First-principles data

With r²SCAN, we obtain for the fcc Rh(111) / 4 atomic planes of bcc Nb(110) / fcc Rh(111) junction (listed from the bottom up, matched at 11:9:11 surface cells, strained by up to 0.4%, each crystal's close-packed rows turned from the last one's by 5° then 5°, the two leads aligned) (remark: this method missed its lab check; an idealized interface; it has moments that may be an artifact) an adhesion energy between the niobium layer and the upper rhodium of 5.14 J m-2.